orthorhombic CrCoP in Pnma, orthorhombic | hybrid DFT (HSE06) | density of states within about 0.4 eV of the Fermi level 0.219 states/eV per atom | spin polarisation near the Fermi level -19.18 % | largest spin moment on one atom 2.946 μB
trigonal Ge3SeTe2 in P3m1, trigonal, S at the Se position, 1 of 4 replaced | PET-OMAD-S (machine-learned potential) | substitution energy 0.05 eV
Cr3C in Pnma, (001) surface, 8.9 Å film | hybrid DFT (HSE06) | work function 4.56 eV
hexagonal Mo3Ru5 in P-6m2, hexagonal | DFT (PBEsol) | lowest optical phonon at the zone centre (negative if imaginary) 59.05 cm⁻¹